| crystal | symmetry | theory | result | experimental value |
|---|---|---|---|---|
| GdBiSe3 | R3m | r²SCAN+rVV10 | ab-plane hole mass 1.1 m0; mh* (∥ c) 0.65 m0 | - |
| Sr-celsian (strontium aluminosilicate) | C2/c | r2SCAN | hole effective mass mh* at 29° from [100] 6.7 m0; effective hole mass along a direction tilted 29° from the normal to the a–b plane 21 m0; hole effective mass along [010] 26 m0 | - |
| Ba2CrO3Cl | P4/nmm | r²SCAN+U | ab-plane hole mass 2.8 m0 | - |
| Sr2LaF8 | Immm | r2SCAN | hole effective mass along the a axis 5.0 m0; hole effective mass along [010] 6.2 m0 | - |
| ZnAlAsS | R3m | r2SCAN | ab-plane hole mass 0.39 m0; mh* (∥ c) 2.4 m0 | - |
| Ga2Se5 | C2/m | r²SCAN+rVV10 | hole effective mass along [010] 0.50 m0; effective hole mass along a direction tilted 3° from the normal to the a–b plane 0.61 m0; hole effective mass mh* at 3° from [100] 2.9 m0 | - |
| HgNiPuO6 | C2/c | r²SCAN+U | hole mass 5° off [101] 3.4 m0; hole effective mass along [010] 4.1 m0; hole effective mass mh* at 23° from [100] 8.2 m0 | - |
| baddeleyite-type titanium(IV) oxide | - | r2SCAN | mh* (12° from a*) 1.0 m0; hole effective mass along [010] 2.2 m0; effective hole mass along a direction tilted 12° from the c axis 2.4 m0 | TiO2 (anatase, I41/amd): hole mass = 0.8 m_e (298 K) |